1. AuAl2 [Fm-3m], free-standing 0.64 nm thick (110) film, 3 atomic layers, 300 K, current along [001]: PBEsol + non-self-consistent spin-orbit coupling on rescaled r2SCAN geometries (remark: not checked against measurements) ballistic conductance per width G/W at -0.2 eV relative to the Fermi level 5.71 G₀/nm, ballistic conductance per width G/W at -0.1 eV relative to the Fermi level 5.90 G₀/nm, ballistic conductance per width G/W at +0.1 eV relative to the Fermi level 6.23 G₀/nm, ballistic conductance per width G/W at +0.2 eV relative to the Fermi level 5.48 G₀/nm
2. ditantalum silicide [No. 140], unsupported 1.76-nm-thick nanosheet with (101) faces, made, slab of 27 atomic planes cleaved to leave Ta 0.34 Å above the underlying Si plane on each face, conduction along [1-1-1] at 300 K: PBEsol + non-self-consistent spin-orbit coupling on rescaled r2SCAN geometries (remark: not checked against measurements) ballistic conductance normalised to width 4.45 G₀/nm, ballistic conductance normalised to cross-sectional area 0.197 ×10¹⁵ S/m², ballistic conductance per unit area normalised by its bulk value 0.668, σ/σ_bulk in the constant relaxation time approximation with τ = τ_bulk 0.290
3. zirconium disilicide [No. 63], unsupported 0.73-nm-thick nanosheet with (001) faces, made, 4-layer slab at 300 K, current in the [100] direction: PBEsol on rescaled r2SCAN geometries (remark: not checked against measurements) ballistic conductance per width G/W at -0.2 eV relative to the Fermi level 4.87 G₀/nm, ballistic conductance per width G/W at -0.1 eV relative to the Fermi level 4.49 G₀/nm, ballistic conductance per width G/W at +0.1 eV relative to the Fermi level 3.77 G₀/nm, ballistic conductance per width G/W at +0.2 eV relative to the Fermi level 3.81 G₀/nm
4. Ru2Al3 [No. 139], unsupported 1.86-nm-thick nanosheet with (101) faces, made, 31-layer slab, Al-terminated on both sides, outermost Al–Al interlayer spacing 0.58 Å before relaxation, transport along [1-1-1] at 300 K: RPBE on rescaled r2SCAN geometries (remark: not checked against measurements) ballistic conductance normalised to width 6.36 G₀/nm, ballistic conductance normalised to cross-sectional area 0.261 ×10¹⁵ S/m², ballistic conductance per unit area normalised by its bulk value 0.811, σ/σ_bulk in the constant relaxation time approximation with τ = τ_bulk 0.544
5. Pt2Al3 [No. 164], unsupported 0.21-nm-thick nanosheet with (01-12) faces, made, 3-layer slab at 300 K, current in the [2-1-10] direction: RPBE on rescaled r2SCAN geometries (remark: not checked against measurements) ballistic conductance normalised to width 3.66 G₀/nm, ballistic conductance normalised to cross-sectional area 1.32 ×10¹⁵ S/m², ballistic conductance per unit area normalised by its bulk value 2.79, σ/σ_bulk in the constant relaxation time approximation with τ = τ_bulk 3.25
6. diplatinum silicide [No. 139], unsupported 1.32-nm-thick nanosheet with (101) faces, made, slab of 12 atomic planes cleaved to leave Pt 0.82 Å above the underlying Si plane on each face, conduction along [1-1-1] at 300 K: RPBE on rescaled r2SCAN geometries (remark: not checked against measurements) ballistic conductance per width G/W at -0.2 eV relative to the Fermi level 6.38 G₀/nm, ballistic conductance per width G/W at -0.1 eV relative to the Fermi level 6.30 G₀/nm, ballistic conductance per width G/W at +0.1 eV relative to the Fermi level 9.46 G₀/nm, ballistic conductance per width G/W at +0.2 eV relative to the Fermi level 9.95 G₀/nm
7. Al3Hf [No. 139], unsupported 3.05-nm-thick nanosheet with (112) faces, made, D022 structure, 13 atomic planes, 300 K, transport direction [1-10]: PBEsol on rescaled r2SCAN geometries (remark: not checked against measurements) ballistic conductance normalised to width 11.8 G₀/nm, ballistic conductance normalised to cross-sectional area 0.299 ×10¹⁵ S/m², ballistic conductance per unit area normalised by its bulk value 0.647, σ/σ_bulk in the constant relaxation time approximation with τ = τ_bulk 0.400
8. Al3Ir [No. 194], unsupported 0.46-nm-thick nanosheet with (10-10) faces, made, 4 atomic layers, Al-terminated on both sides, T = 300 K, transport along [0001]: RPBE on rescaled r2SCAN geometries (remark: not checked against measurements; partly reconstructed from the ideal cut) ballistic conductance normalised to width 3.94 G₀/nm, ballistic conductance normalised to cross-sectional area 0.653 ×10¹⁵ S/m², ballistic conductance per unit area normalised by its bulk value 1.73, σ/σ_bulk in the constant relaxation time approximation with τ = τ_bulk 1.91
9. Cu2Al3 [No. 164], unsupported 0.5-nm-thick nanosheet with (0001) faces, made, slab of 5 atomic planes cleaved to leave Al 0.95 Å above the underlying Cu plane on each face, conduction along [11-20] at 300 K: r²SCAN (remark: not checked against measurements) ballistic conductance per width G/W at -0.2 eV relative to the Fermi level 7.51 G₀/nm, ballistic conductance per width G/W at -0.1 eV relative to the Fermi level 7.53 G₀/nm, ballistic conductance per width G/W at +0.1 eV relative to the Fermi level 6.62 G₀/nm, ballistic conductance per width G/W at +0.2 eV relative to the Fermi level 5.82 G₀/nm
10. OsSi [Pm-3m], free-standing 1.78 nm thick (111) film, 21 atomic layers, both faces Si-terminated, 300 K, current along [10-1]: PBEsol on rescaled r2SCAN geometries (remark: not checked against measurements) ballistic conductance per width G/W at -0.2 eV relative to the Fermi level 13.2 G₀/nm, ballistic conductance per width G/W at -0.1 eV relative to the Fermi level 12.9 G₀/nm, ballistic conductance per width G/W at +0.1 eV relative to the Fermi level 9.49 G₀/nm, ballistic conductance per width G/W at +0.2 eV relative to the Fermi level 8.68 G₀/nm
11. copper dialuminide [No. 140], unsupported 1.1-nm-thick nanosheet with (100) faces, made, atomic layers: 11, termination: Al on both faces, as-cut spacing to next Al layer: 1.09 Å, adsorbate: ordered N on top face, coverage: 3.5 atoms/nm², temperature: 300 K, transport direction: [010]: PBEsol on rescaled r2SCAN geometries (remark: not checked against measurements; partly reconstructed from the ideal cut) ballistic conductance normalised to width 8.94 G₀/nm, ballistic conductance normalised to cross-sectional area 0.629 ×10¹⁵ S/m², ballistic conductance per unit area normalised by its bulk value 0.659, σ/σ_bulk in the constant relaxation time approximation with τ = τ_bulk 0.351, fraction of the adsorbate-free film's ballistic conductance along the same lattice direction 0.704
12. Co [Fm-3m], free-standing 2.94 nm thick (100) film, 17 atomic layers, 300 K, current along [011]: r2SCAN on rescaled PBEsol geometries (remark: not checked against measurements; a lower magnetic state may have been missed) ballistic conductance normalised to width 47.6 G₀/nm, ballistic conductance normalised to cross-sectional area 1.23 ×10¹⁵ S/m², ballistic conductance per unit area normalised by its bulk value 0.950, σ/σ_bulk in the constant relaxation time approximation with τ = τ_bulk 0.905, ratio of majority-spin to total ballistic conductance 46 %
13. niobium [No. 229], unsupported 1.17-nm-thick nanosheet with (110) faces, made, thickness: 5 atomic layers, top-side adsorbate: ordered N at 6.4 atoms/nm², temperature: 300 K, transport direction: [1-1-1]: RPBE on rescaled r2SCAN geometries (remark: not checked against measurements; functionals differ widely on its moments) ballistic conductance per width G/W at -0.2 eV relative to the Fermi level 15.5 G₀/nm, ballistic conductance per width G/W at -0.1 eV relative to the Fermi level 15.9 G₀/nm, ballistic conductance per width G/W at +0.1 eV relative to the Fermi level 15.0 G₀/nm, ballistic conductance per width G/W at +0.2 eV relative to the Fermi level 14.7 G₀/nm
14. Ni2Al3 [No. 164], unsupported 0.76-nm-thick nanosheet with (10-10) faces, made, 7 atomic layers, Al-terminated on both sides, T = 300 K, transport along [1-210]: r²SCAN (remark: not checked against measurements) ballistic conductance per width G/W at -0.2 eV relative to the Fermi level 3.82 G₀/nm, ballistic conductance per width G/W at -0.1 eV relative to the Fermi level 3.80 G₀/nm, ballistic conductance per width G/W at +0.1 eV relative to the Fermi level 4.24 G₀/nm, ballistic conductance per width G/W at +0.2 eV relative to the Fermi level 4.94 G₀/nm
15. tungsten disilicide [No. 139], unsupported 3.12-nm-thick nanosheet with (001) faces, made, slab of 24 atomic planes cleaved to leave Si 1.29 Å above the underlying W plane on each face, conduction along [010] at 300 K: PBEsol on rescaled r2SCAN geometries (remark: not checked against measurements) ballistic conductance normalised to width 8.69 G₀/nm, ballistic conductance normalised to cross-sectional area 0.216 ×10¹⁵ S/m², ballistic conductance per unit area normalised by its bulk value 1.59, σ/σ_bulk in the constant relaxation time approximation with τ = τ_bulk 1.22
16. ditungsten nitride [No. 141], unsupported 1.13-nm-thick nanosheet with (101) faces, made, 18-atomic-layer slab, W-terminated on both sides, each cut 0.94 Å above the next N/W layer, transport along [1-1-1] at 300 K: PBEsol + non-self-consistent spin-orbit coupling on rescaled r2SCAN geometries (remark: not checked against measurements; functionals differ widely on its moments) ballistic conductance per width G/W at -0.2 eV relative to the Fermi level 5.29 G₀/nm, ballistic conductance per width G/W at -0.1 eV relative to the Fermi level 5.34 G₀/nm, ballistic conductance per width G/W at +0.1 eV relative to the Fermi level 5.21 G₀/nm, ballistic conductance per width G/W at +0.2 eV relative to the Fermi level 4.91 G₀/nm
17. ruthenium [No. 194], unsupported 1.17-nm-thick nanosheet with (10-10) faces, made, 10 atomic layers thick, both surfaces Ru-terminated and cut 0.78 Å above the subsurface layer, ordered F overlayer of 8.7 atoms nm⁻² on top, T = 300 K, current in the [1-210] direction: RPBE on rescaled r2SCAN geometries (remark: not checked against measurements; functionals differ widely on its moments) ballistic conductance normalised to width 18.6 G₀/nm, ballistic conductance normalised to cross-sectional area 1.21 ×10¹⁵ S/m², ballistic conductance per unit area normalised by its bulk value 0.847, σ/σ_bulk in the constant relaxation time approximation with τ = τ_bulk 0.574, ratio of majority-spin to total ballistic conductance 51 %, fraction of the adsorbate-free film's ballistic conductance along the same lattice direction 0.908
18. tantalum disilicide [No. 180], unsupported 1.13-nm-thick nanosheet with (10-11) faces, made, 29-layer slab, Si-terminated on both sides, outermost Si–Si interlayer spacing 0.67 Å before relaxation, transport along [1-210] at 300 K: PBEsol + non-self-consistent spin-orbit coupling on rescaled r2SCAN geometries (remark: not checked against measurements) ballistic conductance per width G/W at -0.2 eV relative to the Fermi level 4.14 G₀/nm, ballistic conductance per width G/W at -0.1 eV relative to the Fermi level 3.54 G₀/nm, ballistic conductance per width G/W at +0.1 eV relative to the Fermi level 2.78 G₀/nm, ballistic conductance per width G/W at +0.2 eV relative to the Fermi level 2.15 G₀/nm
19. WC [P-6m2], free-standing 1.28 nm thick (0001) film, 9 atomic layers, both faces W-terminated, with 6.8 Cl atoms/nm² adsorbed in an ordered layer on the top face, 300 K, current along [1-100]: RPBE on rescaled r2SCAN geometries (remark: not checked against measurements; the adsorbed atoms are so close that they probably repel and overlap) ballistic conductance normalised to width 5.98 G₀/nm, ballistic conductance normalised to cross-sectional area 0.360 ×10¹⁵ S/m², ballistic conductance per unit area normalised by its bulk value 1.31, σ/σ_bulk in the constant relaxation time approximation with τ = τ_bulk 1.06, fraction of the adsorbate-free film's ballistic conductance along the same lattice direction 0.899
20. Re [P63/mmc], free-standing 3.11 nm thick (10-10) film, 26 atomic layers, both faces Re-terminated and cut 0.80 Å above the next layer, 300 K, current along [1-210]: PBEsol + non-self-consistent spin-orbit coupling on rescaled r2SCAN geometries (remark: not checked against measurements) ballistic conductance normalised to width 33.6 G₀/nm, ballistic conductance normalised to cross-sectional area 0.841 ×10¹⁵ S/m², ballistic conductance per unit area normalised by its bulk value 0.865, σ/σ_bulk in the constant relaxation time approximation with τ = τ_bulk 0.695
21. tantalum carbide [No. 225], unsupported 0.89-nm-thick nanosheet with (100) faces, made, 4-layer slab at 300 K, current in the [001] direction: RPBE on rescaled r2SCAN geometries (remark: not checked against measurements) ballistic conductance normalised to width 10.3 G₀/nm, ballistic conductance normalised to cross-sectional area 0.886 ×10¹⁵ S/m², ballistic conductance per unit area normalised by its bulk value 0.955, σ/σ_bulk in the constant relaxation time approximation with τ = τ_bulk 0.823
22. iridium [No. 225], unsupported 3.11-nm-thick nanosheet with (111) faces, made, thickness: 14 atomic layers, top-side adsorbate: ordered N at 7.8 atoms/nm², temperature: 300 K, transport direction: [1-21]: PBEsol + non-self-consistent spin-orbit coupling on rescaled r2SCAN geometries (remark: not checked against measurements) ballistic conductance per width G/W at -0.2 eV relative to the Fermi level 56.1 G₀/nm, ballistic conductance per width G/W at -0.1 eV relative to the Fermi level 56.9 G₀/nm, ballistic conductance per width G/W at +0.1 eV relative to the Fermi level 55.5 G₀/nm, ballistic conductance per width G/W at +0.2 eV relative to the Fermi level 54.4 G₀/nm
23. Nb3Al [Pm-3n], free-standing 0.98 nm thick (100) film, 7 atomic layers, both faces Al/Nb-terminated, 300 K, current along the more conductive in-plane <100> axis: PBEsol + non-self-consistent spin-orbit coupling on rescaled r2SCAN geometries (remark: not checked against measurements; functionals differ widely on its moments) ballistic conductance normalised to width 6.07 G₀/nm, ballistic conductance normalised to cross-sectional area 0.486 ×10¹⁵ S/m², ballistic conductance per unit area normalised by its bulk value 0.537, σ/σ_bulk in the constant relaxation time approximation with τ = τ_bulk 0.370
24. tantalum phosphide [No. 109], unsupported 2.85-nm-thick nanosheet with (001) faces, made, 20-atomic-layer slab, asymmetrically terminated, topmost layer Ta, 300 K, J ∥ lower-σ in-plane <100> axis: r²SCAN (remark: not checked against measurements; magnetic here, unlike the bulk, perhaps spuriously; functionals differ widely on its moments) ballistic conductance normalised to width 7.69 G₀/nm, ballistic conductance normalised to cross-sectional area 0.209 ×10¹⁵ S/m², ballistic conductance per unit area normalised by its bulk value 4.10, σ/σ_bulk in the constant relaxation time approximation with τ = τ_bulk 2.85, ratio of majority-spin to total ballistic conductance 50 %
25. Pd2Al3 [No. 164], unsupported 3.1-nm-thick nanosheet with (0001) faces, made, slab of 30 atomic planes cleaved to leave Al 1.02 Å above the underlying Pd plane on each face, conduction along [1-100] at 300 K: PBEsol on rescaled r2SCAN geometries (remark: not checked against measurements) ballistic conductance per width G/W at -0.2 eV relative to the Fermi level 22.7 G₀/nm, ballistic conductance per width G/W at -0.1 eV relative to the Fermi level 22.9 G₀/nm, ballistic conductance per width G/W at +0.1 eV relative to the Fermi level 20.2 G₀/nm, ballistic conductance per width G/W at +0.2 eV relative to the Fermi level 20.4 G₀/nm
26. niobium disilicide [No. 180], unsupported 1.2-nm-thick nanosheet with (10-10) faces, made, 17-layer slab, Si-terminated on both sides, outermost Si–Si interlayer spacing 0.66 Å before relaxation, transport along [0001] at 300 K: PBEsol on rescaled r2SCAN geometries (remark: not checked against measurements) ballistic conductance normalised to width 5.12 G₀/nm, ballistic conductance normalised to cross-sectional area 0.331 ×10¹⁵ S/m², ballistic conductance per unit area normalised by its bulk value 0.943, σ/σ_bulk in the constant relaxation time approximation with τ = τ_bulk 0.395
27. vanadium disilicide [No. 180], unsupported 0.74-nm-thick nanosheet with (10-11) faces, made, 16-layer slab, Si-terminated on both sides, outermost Si–Si interlayer spacing 0.60 Å before relaxation, transport along [1-210] at 300 K: PBEsol on rescaled r2SCAN geometries (remark: not checked against measurements; functionals differ widely on its moments) ballistic conductance per width G/W at -0.2 eV relative to the Fermi level 2.91 G₀/nm, ballistic conductance per width G/W at -0.1 eV relative to the Fermi level 2.81 G₀/nm, ballistic conductance per width G/W at +0.1 eV relative to the Fermi level 1.90 G₀/nm, ballistic conductance per width G/W at +0.2 eV relative to the Fermi level 1.51 G₀/nm